1. Bi5SbAs6 [Cm]: SevenNet-l3i5 (machine-learned potential) bulk elastic modulus 26 GPa
2. Ga4TeSSe2 [P3m1]: PBEsol+D3 bulk elastic modulus 33 GPa
3. N1 Ru1 Ta1 [#129]: PET-OMat-S (machine-learned potential) bulk elastic modulus 285 GPa
4. Hf2NbCN2 [Pmm2]: PET-OMat-S (machine-learned potential) bulk elastic modulus 252 GPa
5. B1 In1 P2 [#160]: MACE-MPA-0 (machine-learned potential) bulk elastic modulus 72 GPa
6. Mo2 W5 [#12]: EAM (force field) bulk elastic modulus 294 GPa
7. Au2 Bi2 In1 Sn1 [#160]: SevenNet-0 (machine-learned potential) bulk elastic modulus 57 GPa
8. Al1 In1 N5 Sc3 [#8]: GGA-PBEsol bulk elastic modulus 207 GPa
9. Fe2 H2 Ti1 Zr1 [#38]: MACE-MPA-0 (machine-learned potential) bulk elastic modulus 151 GPa
10. Pb2MoWO8 [I-4]: GGA-PBE bulk elastic modulus 65 GPa
11. AuCuSn2 [Pnnm]: SevenNet-l3i5 (machine-learned potential) bulk elastic modulus 75 GPa
12. C4 Nb1 Ti7 [#160]: SevenNet-l3i5 (machine-learned potential) bulk elastic modulus 124 GPa
13. TaNb3N4 [Imm2]: PET-MAD-S 1.6 (machine-learned potential) bulk elastic modulus 239 GPa
14. S3 Se1 Sr4 [#221]: LDA bulk elastic modulus 56 GPa
15. Ga1 In1 Li3 [#160]: PET-OMat-S (machine-learned potential) bulk elastic modulus 35 GPa
16. Mo1 S2 Te2 W1 [#187]: rev-vdW-DF2 bulk elastic modulus 51 GPa
17. Al1 N4 Sc3 [#221]: GGA-PBE bulk elastic modulus 202 GPa
18. Ge2 Pb1 Si1 [#31]: PET-OMAD-S (machine-learned potential) bulk elastic modulus 54 GPa
19. Co1 Cu1 [#12]: MEAM (force field) bulk elastic modulus 178 GPa
20. Ag6 Ga1 Sn1 [#187]: PET-OMat-S (machine-learned potential) bulk elastic modulus 74 GPa
21. Hf1 N2 O1 Si1 [#8]: MACE-MPA-0 (machine-learned potential) bulk elastic modulus 96 GPa
22. Al4 As2 In1 P3 [#160]: PET-OMat-S (machine-learned potential) bulk elastic modulus 71 GPa
23. C1 Ge4 Si5 [#160]: PET-OMAD-S (machine-learned potential) bulk elastic modulus 88 GPa
24. AlCu [P4/mmm]: PET-OMat-S (machine-learned potential) bulk elastic modulus 111 GPa
25. TaReS4 [Pm]: PBE+D3(BJ) bulk elastic modulus 63 GPa
26. Sn2GeCSi8 [Cm]: PET-OMat-S (machine-learned potential) bulk elastic modulus 68 GPa
27. Ge2 Se1 Sn1 Te2 [#156]: GGA-PBE bulk elastic modulus 32 GPa
28. In1 N4 Zr3 [#221]: PET-MAD-S 1.6 (machine-learned potential) bulk elastic modulus 210 GPa
29. Ag3 Au1 Cu2 In2 [#25]: PET-OMat-S (machine-learned potential) bulk elastic modulus 74 GPa
30. Ge3 S1 Se3 Sn1 [#6]: rev-vdW-DF2 bulk elastic modulus 29 GPa
31. Mg4Zn4TeSe7 [Pm]: PET-OMat-S+D3(BJ) (machine-learned potential) bulk elastic modulus 52 GPa
32. Cd4 O3 S1 [#221]: LDA bulk elastic modulus 144 GPa